NEVPT2 run on ScGaTeO6 [P312] finished: position of the Cr³⁺ ⁴T_2 absorption band = 1.50 eV, Cr³⁺ ⁴T1(F) band energy = 2.38 eV
NEVPT2 run on Sr6YSc(BO3)6 [R-3] finished: position of the Cr³⁺ ⁴T_2 absorption band = 2.06 eV, Cr³⁺ ⁴T1(F) band energy = 3.07 eV
NEVPT2 run on CrVO4-type indium phosphate [Cmcm], ion: Cr3+, site: In finished: position of the Cr³⁺ ⁴T_2 absorption band = 1.69 eV, Cr³⁺ ⁴T1(F) band energy = 2.74 eV
NEVPT2 run on calcite-type aluminum orthoborate finished: position of the Cr³⁺ ⁴T_2 absorption band = 2.23 eV, Cr³⁺ ⁴T1(F) band energy = 3.28 eV
NEVPT2 run on AgAlGe2O6 [C2/c] finished: position of the Cr³⁺ ⁴T_2 absorption band = 1.89 eV, Cr³⁺ ⁴T1(F) band energy = 2.87 eV
NEVPT2 run on AlGeAsO6 [P312] finished: position of the Cr³⁺ ⁴T_2 absorption band = 1.85 eV, Cr³⁺ ⁴T1(F) band energy = 2.83 eV
NEVPT2 run on La3ScO6 (lanthanum scandium oxide) [Ia-3] finished: position of the Cr³⁺ ⁴T_2 absorption band = 1.65 eV, Cr³⁺ ⁴T1(F) band energy = 2.58 eV
NEVPT2 run on indium tellurate (In2TeO6) [P321] finished: position of the Cr³⁺ ⁴T_2 absorption band = 1.88 eV, Cr³⁺ ⁴T1(F) band energy = 2.86 eV
NEVPT2 run on Ba2In2O5 [Ima2], ion: Cr3+, site: In finished: position of the Cr³⁺ ⁴T_2 absorption band = 1.70 eV, Cr³⁺ ⁴T1(F) band energy = 2.71 eV
NEVPT2 run on In2Ge3Te3O18 [P-3c1] finished: position of the Cr³⁺ ⁴T_2 absorption band = 1.41 eV, Cr³⁺ ⁴T1(F) band energy = 2.27 eV
NEVPT2 run on ScGeSbO6 [P312] finished: position of the Cr³⁺ ⁴T_2 absorption band = 1.47 eV, Cr³⁺ ⁴T1(F) band energy = 2.35 eV
NEVPT2 run on Cs6LaSc(AsO4)4 [P2/c] finished: position of the Cr³⁺ ⁴T_2 absorption band = 1.49 eV, Cr³⁺ ⁴T1(F) band energy = 2.38 eV
NEVPT2 run on CsGaF4 (cesium gallium fluoride) [Pmmn] finished: position of the Cr³⁺ ⁴T_2 absorption band = 1.75 eV, Cr³⁺ ⁴T1(F) band energy = 2.91 eV
NEVPT2 run on Ba2Sc2O5 (barium scandium oxide) [Ima2] finished: position of the Cr³⁺ ⁴T_2 absorption band = 1.72 eV, Cr³⁺ ⁴T1(F) band energy = 2.73 eV